Calculated properties

We ran optB86b-vdW on Cs1 Er1 Te3 Zn1 (space group Cmcm) (remark: 4f levels left out) and found that its computed bandgap energy is 1.31 eV. As measured, it has a band gap of 2.12 eV (approximate value).
When In1 Na1 Te2 (space group I4/mcm) is calculated with optB88-vdW, the computed min. direct gap is 0.63 eV.